According to optB88-vdW//rev-vdW-DF2, the surface reaction Mo(NH)(CO)$_{2}$(ads) → Mo(NH)(CO)(ads) + CO(ads) on Mo/N-terminated β-Mo$_{2}$N(001) (remark: this method puts whole depositions too far uphill) has a reaction energy at infinite separation of the adsorbed species of 0.04 eV.
According to RPBE//rev-vdW-DF2, the reaction Ni(acac)2* → Ni(CH3C(O)CHC(CH2)O)(acac)* + H* on Si-terminated NiSi2(111) (acac: acetylacetonate) (remark: this method puts whole depositions too far uphill) has a reaction energy at infinite separation of the adsorbed species of -0.60 eV.
According to rev-vdW-DF2//r²SCAN+rVV10, the reaction 2 Bi (top layer) → Bi2(g) + a dimer vacancy (desorption of a group V dimer) at the two atoms of one dimer (bare Bi and bare Bi) on clean Si(001)-2×1, strained by −3.0% in its plane, with its top layer of Bi (2.22 nm² cell) (remark: not checked against measurements; for the first to leave a perfect terrace; its electronic state is in doubt) has a reaction energy with products at infinite separation of 1.79 eV.
At the RPBE//rev-vdW-DF2 level, the reaction MoO2Cl* → MoO2* + Cl* on Mo(321) (remark: this method puts whole depositions too far uphill) shows a reaction energy at infinite separation of the adsorbed species of -1.11 eV.